Simulation summary

Task: estimate the HSE06 result for Ta2MoN3(11-20) surface (space group P-6m2, no. 187) (film thickness 8.7 Å).
Answer: workfunction 4.65 eV

Q: What does v2-sregTM give for ordered Hf0.5Zr0.5Ag(110) surface (space group P4mm, no. 99) (film thickness 9.7 Å)?
A: The workfunction is 4.28 eV.